Simulation summary

[HSE06] Ba₉Y₂Si₆O₂₄ in R3̄, No. 148: calculated electronic band gap = 6.34 eV
[r2SCAN] Gd₂Co₂Al(001) in Immm, No. 71: work function φ = 2.19 eV
[r2SCAN] GaOF in Pnma, No. 62: magnetic moment = 0.00 Bohr magnetons per atom
[r2SCAN] ScPd₂B(112̄0) in P6₂22, No. 180: surface energy per unit area = 1.77 J m-2